According to r2SCAN+rVV10, a cubic YPd3(110)/cubic Cu(110) stack, coincidence cell 4 has a work of separation of 3.23 J/m^2, a minimum atom–atom distance between film and substrate of 2.41 Å and a contact potential difference of -0.0703 eV. According to r2SCAN+rVV10, Rh(001) on BaO(001) (remark: this method failed a lab check: a work of adhesion's change between two substrates) has a work of separation of 1.23 J/m^2, a work of adhesion (lesser of the work of separation and twice the metal surface energy) of 1.23 J/m^2 and a contact angle θ of 127 °.